First-principles data

a stack of pseudomorphic Ge on Si(001), interface 2 | HSE (remark: this method missed its lab check) | valence band offset (VBM of Ge less that of Si) 0.96 eV
Ge substituting for one Si atom 2.1 Å beneath the Ru/Si-terminated (110) surface of CsCl-type RuSi | rev-vdW-DF2 (remark: this method missed its lab check on pure metals) | Ge_Si defect formation energy with chemical potentials from solid Ge and solid Si 0.99 eV | energy of the impurity at this site relative to the same kind of site 4.2 Å deep (negative means more stable here) 0.08 eV
two-atom system of uncharged Mg and P in free space, energy: CM frame, scattering: classical, potential: repulsive part, state: lowest found | scalar-relativistic LDA (remark: not checked against measurements) | elastic momentum-transfer cross section Qm at 100 eV 2.57 Å² | elastic momentum-transfer cross section Qm at 300 eV 1.39 Å² | elastic momentum-transfer cross section Qm at 1000 eV 0.633 Å² | elastic momentum-transfer cross section Qm at 3000 eV 0.249 Å²
reaction Mo(N(CH3)2)3(NH2)* → Mo(N(CH3)2)3* + NH2* on Mo/N-terminated β-Mo2N(001) | RPBE//rev-vdW-DF2 | transition-state energy relative to the adsorbed reactant 0.33 eV
rhombohedral perovskite AlLaO3, point defect V_La, most favourable atomic arrangement for each defect charge | HSEsol (remark: rough, as the host's stress is far from linear; the supercell may bias an open shell's anisotropy; not checked against measurements) | change in formation energy per unit tensile biaxial strain in the (001) plane for charge state -2 with the Fermi level at the valence band maximum 69 meV/% | strain sensitivity of the defect formation energy under [100] uniaxial tensile stress, signed minimum over orientations (q = -2, Fermi level at VBM) -84 meV/% | formation energy change per unit tensile strain under [100] uniaxial stress, highest value over orientations, q = -2, EF at the valence band maximum 61 meV/%
coherently strained V on Au(100), coverage of 1 monolayer | r2SCAN+rVV10 | work function (WF) 4.08 eV | minimum first-layer–substrate Au distance 2.71 Å | Bader charge per atom in the first layer 0.73 e | absolute value of the Hirshfeld-projected spin moment per atom, top layer 3.08 μB | top-layer d-band centroid relative to the Fermi energy 0.60 eV
monolayer HfSe2 on a polar monolayer of α-In2Se3-type Ga2Se3, 1×1 on 1×1 cells, the polar layer strained to fit, the polar layer's dipole away from HfSe2, which lies on its sixfold side | rev-vdW-DF2 with spin-orbit coupling (remark: not checked against measurements) | valence band maximum of HfSe2 relative to that of the polar layer 0.464 eV | valence band maximum of HfSe2 relative to the vacuum level below the polar layer -4.384 eV | conduction-band offset (CBO) of HfSe2 with respect to the polar layer -0.321 eV | energy of the HfSe2 conduction band bottom minus the vacuum energy under the polar layer -4.129 eV
non-crystalline SiO2 with 4.1 surface OH groups per square nanometer, reaction O-H* + Ru(acac)3 → O-Ru(acac)2* + Hacac (Ru(acac)3 = tris(acetylacetonato)ruthenium) at a full inhibitor layer of acetic acid (bound by AcOH + OH* → C2H3O2* + H2O; 3.4 per nm²), 1.45 nm² supercell, gas pressure 10 Pa | transition-state theory on HSE06-D3(BJ)//r2SCAN+rVV10 (remark: not checked against measurements; an unconfirmed saddle; crowded by its periodic images; one patch of a glass that a learned potential made; the slab has a lower form; with estimated vibrations) | log₁₀ of the net reaction rate per surface site (s⁻¹) at 150 °C, side reactions ignored -21.8 | log₁₀ of the net reaction rate per surface site (s⁻¹) at 250 °C, side reactions ignored -18.6 | log₁₀ of the net reaction rate per surface site (s⁻¹) at 350 °C, side reactions ignored -16.4